K₂Pb₂Se₂S [C2/m, monoclinic] by hybrid DFT (HSE06) → computed minimum direct energy gap 1.59 eV, computed Eg^SOC 0.96 eV, computed lowest direct energy gap with spin–orbit effects 1.30 eV
Ca₃GaN₃ [Cmce, orthorhombic] by hybrid DFT (HSE06) → computed minimum direct energy gap 3.36 eV, computed Eg^SOC 3.34 eV
Li₂VOF₄ [Cc, monoclinic] by hybrid DFT (HSE06) → computed minimum direct energy gap 3.72 eV
K₃Ce₃PuO₈ [R3̄m, rhombohedral] by hybrid DFT (HSE06) → computed minimum direct energy gap 1.97 eV
Li2ZrWN4 [Pmn21] by hybrid DFT (HSE06) → computed minimum direct energy gap 3.48 eV, computed Eg^SOC 3.13 eV, computed lowest direct energy gap with spin–orbit effects 3.44 eV
Cs₃HgF₆ [P2₁/c, monoclinic] by hybrid DFT (HSE06) → computed minimum direct energy gap 1.53 eV, computed Eg^SOC 1.55 eV
KNaCu2Se2 [P-3m1] by hybrid DFT (HSE06) → computed minimum direct energy gap 1.26 eV, computed Eg^SOC 1.25 eV
Ba₃As₄ [Fdd2, orthorhombic] by hybrid DFT (HSE06) → computed minimum direct energy gap 1.01 eV, computed Eg^SOC 1.00 eV